Calculated properties

According to r²SCAN+D3(BJ), monoclinic In3Ga3S2Se4 (space group Cm, #8) (-3% [100] uniaxial strain) has a theoretical band gap of 0.95 eV.
According to r2SCAN, cubic GeTe (space group Fm-3m) has a theoretical band gap of 0.19 eV. Experiment gives GeTe (R3m) an optical gap of 0.8 eV (crystalline, approximate absorption edge, probably Burstein-shifted above the true gap).
At the r²SCAN+rVV10 level, hexagonal Pd3Ni3GeSi2 (space group P-6, #174) shows a theoretical band gap of 0.00 eV.
According to HSE06, hexagonal AlBN2 (space group P-6m2, #187) has a theoretical band gap of 3.56 eV.
According to HSE06@PBE, cristobalite-type BAsO4 has a theoretical band gap of 6.50 eV.
At the r2SCAN level, NbMo7N8 (space group P3m1) shows a theoretical band gap of 0.00 eV.
At the LDA level, hexagonal GaB5N3P3 (space group P-6m2, #187) shows a theoretical band gap of 0.58 eV.
According to HSE06@PBE, GeBr4 (space group P21/c) (+4.5% biaxial strain in the (001) plane) has a theoretical band gap of 4.18 eV.
At the PBE+D3 level, orthorhombic BrF3 (space group Cmc21, #36) (+1% equibiaxial strain in (001), other strain components zero) shows a theoretical band gap of 2.09 eV.
According to HSE06@PBE, ZnSnO2 (space group Pmm2) has a theoretical band gap of 1.94 eV.
According to r2SCAN, monoclinic MnCoNi6 (space group C2/m, #12) has a theoretical band gap of 0.00 eV.
According to GW (G0W0@PBE), orthorhombic In3AlP2As2 (space group Pmm2, #25) has a theoretical band gap of 1.12 eV.
According to LDA, trigonal ordered HfS1.25Se0.75 (space group P3m1, #156) (remark: doubtful: the gap is so narrow that the bands may be crossed or inverted) has a theoretical band gap of 0.13 eV.
At the LDA level, monoclinic MgCdZnO3 (space group Cm, #8) (-1.5% (001) biaxial strain) shows a theoretical band gap of 0.59 eV.
At the rev-vdW-DF2 level, FeSe (space group Cmme) (+1.5% uniaxial strain along [010]) shows a theoretical band gap of 0.00 eV.
According to HSE06@PBE, tetragonal NaBiO2 (space group P4mm, #99) (remark: doubtful: the k-points may have missed a band edge, or a crossing of bands) has a theoretical band gap of 2.36 eV.
According to WC, W3GeSn5 (space group Fmm2) has a theoretical band gap of 0.00 eV.
At the r2SCAN level, Cd8Se3Te5 (space group Pm) (Pm order with 46% unlike pairs) shows a theoretical band gap of 0.74 eV.
According to AM05, Si has a theoretical band gap of 0.50 eV. In experiments on Si (Fd-3m), the band gap is 1.1 eV (bulk).
According to SCAN, SrAl2TiO6 (space group P4/mmm) has a theoretical band gap of 0.52 eV.
At the HSE06@PBE level, trigonal CsRbZrF6 (space group P-3m1, #164) (-1.5% [1-100] uniaxial strain) shows a theoretical band gap of 9.57 eV.
At the revPBE level, BiAlO3 (space group R3m) shows a theoretical band gap of 2.63 eV.
According to PBEsol, zinc-blende InP (space group F-43m) (+1% biaxial strain in the (001) plane) has a theoretical band gap of 0.23 eV. As measured, unstrained InP (zincblende, F-43m) has a band gap of 1.29 eV (300 K).
According to GW (G0W0@PBE), h-MgO (space group P63/mmc, #194) (+0.75% [0001] uniaxial strain) has a theoretical band gap of 5.41 eV. Measurements on unstrained MgO (Fm-3m) find a band gap of 8.0 eV (probably optical gap).
At the PBE0@PBE level, orthorhombic GaAl2P2As (space group Imm2, #44) ([001]–[100] shear strain: +1.5%) shows a theoretical band gap of 2.71 eV.
According to r²SCAN+rVV10, Li6CoMnN4 (space group I222) (-1.5% biaxial strain in the (001) plane) (remark: doubtful) has a theoretical band gap of 0.00 eV.
According to rev-vdW-DF2, monoclinic Ge4SSe2Te (space group Pm, #6) has a theoretical band gap of 0.54 eV.
According to HSE06, rhombohedral ordered Sn0.2Si0.3Ge0.5 (space group R3m, #160) (-1.5% [0001] uniaxial strain) (remark: doubtful: the step to a band edge, which was taken from another method's bands, may not hold here) has a theoretical band gap of 0.00 eV.
According to PBEsol, Hg3PAs (space group P-6m2) has a theoretical band gap of 0.00 eV.
At the HSE03 level, trigonal BAlP2 (space group P3m1, #156) shows a theoretical band gap of 0.98 eV.
At the HSE06 level, PbSb2Te4 (space group I-4m2) (remark: doubtful: the step to a band edge, which was taken from another method's bands, may not hold here) shows a theoretical band gap of 0.00 eV.
At the PBE level, orthorhombic In6AlBN2P6 (space group Imm2, #44) shows a theoretical band gap of 0.00 eV.